When F on O's site in amorphous In-Ga oxide (In:Ga = 2:1) (mean over sites) is calculated with HSE06 (relaxed in HSE06) (remark: a learned potential made the glass; not checked against measurements; some of its traps are shallow in r2SCAN, and may ionise in a larger cell), the E$_c$ − ε(+/−) is -1.11 eV.

We ran ωB97M-V/SMD//B3LYP-D4 with no outer waters on aqueous [Ru(C3H4N2)2(H2O)4]³⁺ (octahedral, doublet, ligand bound by 2 ring N, protonated at ring N ×2; ligand, in any protonation state: pyrazole) and found that its Ru partial atomic charge (IAO) is 1.32 e, its mean intrinsic atomic orbital charge per pyrazole ligand is 0.39 e, its mean q$_{IAO}$ per H₂O ligand is 0.22 e, its IAO charge on the most positive H is 0.451 e and its N$_α$ − N$_β$ on Ru is 0.88.

When the reaction O-H* + SiH3(nBu) → O-SiH2(nBu)* + H2 (SiH3(nBu) = butylsilane) on SiOCH model surface of methylated a-SiO$_2$ (2.8 Si-CH$_3$/nm², 1.4 OH/nm²) (10 Pa gas pressure, 1.45 nm² cell) is calculated with transition-state theory on r²SCAN+rVV10 (remark: this method missed its lab check on sticking probabilities; one patch of a glass that a learned potential made; the slab may have a lower form), the log10 of net reaction events per site per second at 150 °C, disregarding competing reactions is -12.9, the log10 of net reaction events per site per second at 250 °C, disregarding competing reactions is -10.7, the log10 of net reaction events per site per second at 350 °C, disregarding competing reactions is -9.3 and the log10 of net reaction events per site per second at 450 °C, disregarding competing reactions is -8.2.

When the gas-phase abstraction Ru(CH2CHCHCH2)(PhEt) + CH3 → Ru(cyclo[C(CHCH3)CHCHCHCHCH])(CH2CHCHCH2) + CH4 (PhEt: ethylbenzene) is calculated with transition-state theory with Eckart tunneling on ωB97M-V//ωB97X-D3(BJ) (remark: not checked against measurements), the log₁₀ reaction probability per collision (100 °C, high-pressure limit) is -8.9, the log₁₀ reaction probability per collision (200 °C, high-pressure limit) is -8.0, the log₁₀ reaction probability per collision (300 °C, high-pressure limit) is -7.4 and the log₁₀ reaction probability per collision (400 °C, high-pressure limit) is -6.9.

When the gas-phase dissociative electron attachment e⁻ + ZrCl3(OiPr) → ZrCl2(OiPr)⁻ + Cl is calculated with B2GP-PLYP-D3(BJ)//ωB97X-D3(BJ) (remark: not checked against measurements), the thermodynamic threshold energy at 0 K is 4.17 eV.

When gaseous Ga(NMe3) (name: (trimethylamine)gallium) is calculated with ωB97X-D3(BJ), the ZPE correction is 3.331 eV.

When the net deposition reaction TiBr$_4$ (g) + 4 SiH$_4$ (g) -> TiSi$_2$ (s) + 2 SiBr$_2$ (g) + 8 H$_2$ (g) is calculated with CCSD(T) with measured sublimation enthalpies and rev-vdW-DF2's formation energy of the solid, the reaction enthalpy at 298 K is 2.07 eV.

When a Ga atom (bonded to 4 O; 3.52 Å from the defect) at an O vacancy (charge +2; the missing O was bonded to 3 Ga; nearest metals Ga at 2.0 Å, Ga at 2.1 Å, Ga at 2.2 Å, Ga at 2.9 Å and Ga at 3.5 Å) in amorphous phase of In-Ga-Zn-O with 1:4:1 cation stoichiometry is calculated with LAK on r²SCAN geometries (remark: such values missed their lab check; a learned potential made the glass; includes a lasting rearrangement of the glass), the ⁷¹Ga quadrupole coupling C_Q (eQV_zz/h) is 15.2 MHz.

When migration of the Ge interstitial in baddeleyite (zirconia) (path: the lowest for long-range travel within one plane, charge +4) is calculated with GGA-PBEsol (remark: a rival form or path lies close; not checked against measurements), the migration volume (positive if pressure raises the barrier) is -2.1 Å3, the dE_m/dε for in-plane biaxial strain, (001) plane (ε > 0 in tension) is -97 meV/% and the strain sensitivity of the diffusion (migration) barrier, ∂E$_m$/∂ε, uniaxial stress along [100], tension positive is 89 meV/%.

We ran r²SCAN on HSE06 geometries on the H$_\text{i}$–H$_\text{i}$ center in monoclinic ordered Hf$_{0.5}$Zr$_{0.5}$O$_2$ (Pc) (polar orthorhombic phase, Hf and Zr in alternate (001) planes, charge -1, spin 1/2, about C1 symmetry, nucleus: H with 1 H at 0.82 Å, 1 Hf at 2.18 Å and 2 Zr at 2.22 to 2.48 Å, part of the defect, 2.63 Å from the atom with the most spin) (remark: this charge is never the stable one) and found that its isotropic ¹H HFCC a$_{iso}$ is 89.0 MHz, its axial component b of the ¹H hyperfine tensor (with A∥ = a + 2b) is 10.2 MHz and its local spin population from Voronoi analysis is 0.134 electrons.

We ran r²SCAN+rVV10 on a C atom (in CH3AlCl; bonded to 3 H and Al) of reacted AlMe2Cl (split into CH3AlCl (on Al and N) and CH3 (on Al)) on bare AlN(10-10) (coverage 1.08 per nm²) (remark: other products may be lower) and found that its interatomic distance between bonded C and H atoms is 1.09 Å, its interatomic distance between bonded C and Al atoms is 1.94 Å and its height along the surface normal, measured from the adsorbate-free slab's topmost heavy atom is 3.1 Å.

When Ti(HN(CH3)2)CpN adsorbed on N/Ti-terminated TiN(100) is calculated with r²SCAN+rVV10//rev-vdW-DF2 (remark: the same calculation in rev-vdW-DF2 missed its lab check), the formation energy referenced to solid Ti and gas-phase CH$_4$, NH$_3$ and H$_2$ is 5.74 eV.

We ran rev-vdW-DF2 on C at the coincidence interface of Ir(111) with two sheets of graphene (one solute atom per 0.83 nm², matched at 13:16 surface cells, rotated by 13.9°, graphene strained by -0.5% and -0.5%) (remark: the same calculation in r2SCAN missed its lab check; an idealized interface, with no sites tried inside the graphene) and found that its segregation-induced change in the ideal work of separation per solute atom left on the graphene side (Rice-Wang, negative = embrittling) is 5.94 eV.

When an isolated [0001] wire in vacuum, 0.61 nm in diameter, of hexagonal WC (tungsten carbide) (P-6m2) (8-atom W$_4$C$_4$ repeat unit) is calculated with r²SCAN (remark: partly reconstructed from the ideal cut; magnetic here, unlike the bulk, perhaps spuriously; functionals differ widely on its moments), the density of states at the Fermi level is 0.233 states/(eV atom).

We ran RPBE//r²SCAN+rVV10 on the reaction Hf* + 4 F* + SiCl4(g) → HfF3Cl(g) + SiFCl3(g) at the added Hf atom (originally bonded to 6 F) on HfF$_4$ (100) with one HfF$_4$ unit added (cell area 1.52 nm²) (remark: r2SCAN+rVV10 missed its lab check on which materials etch) and found that its overall energy of reaction per atom etched is -0.37 eV.

When the band of the rock of CH3 bonded to N (the 3rd highest in wavenumber of 3 such; 2 modes per cell) at the reacting site after the step O-H* + SiMe2(NMe2)2 → O-SiMe2(NMe2)* + HNMe2 on hydroxylated monoclinic HfO2(-111), with 2.3 terminal OH and 2.3 bridging OH per nm² (1.3 nm² cell) is calculated with GGA-PBEsol (remark: not checked against measurements; the product may have lower forms; rough, from few k-points), the IR band intensity per simulation cell (sum over both field directions parallel to the surface) is 46 km/mol.

We ran HSE on I$_\text{As}$ in AlAs (aluminum arsenide) (remark: a charge may not be stable) and found that its ε(2+/+) − E$_v$ is 1.70 eV, its E$_c$ − ε(2+/+) is 0.39 eV, its ε(+/0) − E$_v$ is 1.79 eV and its E$_c$ − ε(+/0) is 0.30 eV.

When an N dangling bond (backed by two Si and one Al) near the interface of Si3N4 on the polar faces of Al0.25Ga0.75N (1.2 Å into the amorphous Si3N4 from interface 1, the metal face, (0001), of Al0.25Ga0.75N against Si3N4, total charge +1, reaction: N-H + H on an anion → bare N + H2) is calculated with HSE (remark: one path at one site in one model; an end point may not be fully relaxed; the end is hardly a minimum; a lower spin state wasn't relaxed; not checked against measurements), the reaction energy ΔE$_r$ (E$_{FS}$ − E$_{IS}$) is 4.94 eV.

When the reaction Si2H5* → SiH* + SiH4(g) (elimination from an adsorbed fragment; the group's SiH3 leaves with one of its own H atoms) at two bonded surface atoms (Ge-Si2H5 and Ge-H) on Ge(110) surface with all other surface sites capped by H (surface supercell of 1.36 nm²) is calculated with ωB97M-V//r²SCAN+rVV10 (remark: not checked against measurements), the overall reaction energy, products separated is 2.17 eV, the reaction energy, final state = products on the surface before desorption is 1.87 eV and the desorption energy of the gas-phase product is 0.30 eV.

We ran B2GP-PLYP-D3(BJ)//ωB97X-D3(BJ) on the gas-phase ion-pair formation e⁻ + HfCpBr2 → HfBr2⁺ + Cp⁻ + e⁻ (remark: not checked against measurements) and found that its thermodynamic threshold energy at 0 K is 10.33 eV.

We ran RPBE-D3//r²SCAN+rVV10 on TiCl$_4$ on hydroxylated β-Ga$_2$O$_3$(010) carrying 5.8 on-top and 5.8 bridging OH groups per square nanometre (coverage 0.73 × 10¹⁴ cm⁻², molecular state) (remark: not checked against measurements) and found that its adsorption energy, negative when adsorption is favourable is -1.47 eV.

We ran LDA on r²SCAN+rVV10 geometries on La-for-Ga substitution at the (21-30) 180° domain wall of wurtzite-structure GaN (an IDB* broken by a kink at every 2.5 cells, which steps forward by shifting these kinks along, carrying one defect of charge 0 on every 87 Å² of wall) (remark: not checked against measurements) and found that its barrier to the wall stepping through the defect in the more favorable direction is 0.802 eV, its activation energy of the single wall step that crosses the defect, taken in the harder direction is 0.825 eV, its overall activation energy for the domain wall to cross the defect, easier direction is 1.351 eV, its overall barrier to wall passage through the defect, higher-barrier direction is 1.468 eV and its domain-wall motion barrier without the defect, for the same wall area is 1.146 eV.

When hexagonal Cs$_7$O (P-6m2) (after r2SCAN structural relaxation) is calculated with r²SCAN, the average Fermi velocity is 3.76 ×10⁵ m/s.

When gas-phase negative ion formation via e⁻ + SnH(NH$_2$)$_2$ → Sn(NH$_2$)$_2$ + H⁻ is calculated with PBE0-D3(BJ)//ωB97X-D3(BJ) (remark: not checked against measurements), the thermodynamic threshold energy at 0 K is 0.49 eV.